DFT results

formula & system & functional & remark & bond dissociation energy at 0 K [eV] \\
\hline
cleavage of the Rh(CO)₂–H bond in gas-phase RhH(CO)₂ & - & ωB97M-V//ωB97X-D3(BJ) & not checked against measurements & 2.93 \\
gas-phase dissociation SiF3(NEt2) → SiF2(NEt2) + F & - & PBE0-D3(BJ)//ωB97X-D3(BJ) & not checked against measurements & 6.72 \\
the gas-phase dissociation GeBrI2 → GeBrI + I & - & ωB97M-V//ωB97X-D3(BJ) & not checked against measurements & 0.87 \\
unimolecular gas-phase decomposition of SnCl(NH₂)₂ to SnCl(NH₂) + NH₂ & - & ωB97M-V//ωB97X-D3(BJ) & not checked against measurements & 1.18 \\
gas-phase dissociation SnMe3(OMe) → SnMe3 + OCH3 & - & B2GP-PLYP-D3(BJ)//ωB97X-D3(BJ) & not checked against measurements & 3.53 \\
cleavage of the B(PH₃)–Cl bond in gas-phase BCl(PH₃) & - & r²SCAN-D4//ωB97X-D3(BJ) & not checked against measurements; a ground state's spin is unsure; the neutral has a lower form & 4.60 \\
the gas-phase dissociation Ge(OH)(hfac) → Ge(OH) + hfac & hfac: hexafluoroacetylacetonato & PBE0-D3(BJ)//ωB97X-D3(BJ) & not checked against measurements & 4.16 \\
cleavage of the WO–H bond in gas-phase W(O)H & - & r²SCAN-D4//ωB97X-D3(BJ) & not checked against measurements; a ground state's spin is unsure & 3.09 \\
cleavage of the SeH–Br bond in gas-phase SeHBr & - & ωB97M-V//ωB97X-D3(BJ) & not checked against measurements & 1.99 \\
the gas-phase dissociation BHBr → BBr + H & - & CCSD(T)//ωB97X-D3(BJ) & not checked against measurements & 2.66 \\
gas-phase dissociation c-C4F7 → c-C4F6 + F & parent molecule: heptafluorocyclobutyl radical & ωB97M-V//ωB97X-D3(BJ) & not checked against measurements & 2.29 \\
the gas-phase dissociation FeBr2(CO) → FeBr(CO) + Br & - & CCSD(T)//ωB97X-D3(BJ) & not checked against measurements & 3.00 \\
cleavage of the B(CF₃)Cl–Cl bond in gas-phase B(CF₃)Cl₂ & - & CCSD(T)//ωB97X-D3(BJ) & not checked against measurements & 5.21 \\
the gas-phase dissociation GeH2(PH3) → GeH(PH3) + H & - & CCSD(T)//ωB97X-D3(BJ) & not checked against measurements & 2.94 \\
gas-phase dissociation PhPO3H2 → C6H6O2P (SMILES O=[P](O)c1ccccc1) + OH & parent molecule: phenylphosphonic acid & ωB97M-V//ωB97X-D3(BJ) & not checked against measurements & 5.07 \\
gas-phase dissociation MoCl3(OiPr) → MoCl2(OiPr) + Cl & - & B2GP-PLYP-D3(BJ)//ωB97X-D3(BJ) & not checked against measurements & 3.49 \\